DFT results

| Crystal | System | Functional | Remark | Lower limit of log10 of the uptake rate on Ru(0001) over that on fluorinated Si3N4 (150 °C) | Lower limit of log10 of the uptake rate on Ru(0001) over that on fluorinated Si3N4 (250 °C) | Lower limit of log10 of the uptake rate on Ru(0001) over that on fluorinated Si3N4 (350 °C) | Upper limit of log10 of the uptake rate on Ru(0001) over that on fluorinated Si3N4 (150 °C) | Upper limit of log10 of the uptake rate on Ru(0001) over that on fluorinated Si3N4 (250 °C) | Upper limit of log10 of the uptake rate on Ru(0001) over that on fluorinated Si3N4 (350 °C) |
|---|---|---|---|---|---|---|---|---|---|
| Ru(0001) (clean) vs. a-Si3N4 (4.3 F per nm², 4.3 NH per nm²) | initial uptake of (1-ethyl-1,4-cyclohexadiene)(ethylbenzene)ruthenium with no inhibitor, under 10 Pa of precursor | transition-state theory on r²SCAN+rVV10 (no better than guessing on published processes) | this method missed its lab check on sticking probabilities; first steps on ideal surfaces, not a film's selectivity; one patch of a glass that a learned potential made; the limits are for a further step that takes 1 s or no time; the slab has a lower form; this approach missed its lab check on selectivity; uptake on Ru(0001) may be too high; uptake on fluorinated Si3N4 is rough | 15.7 | 13.8 | 12.5 | 18.9 | 16.2 | 14.3 |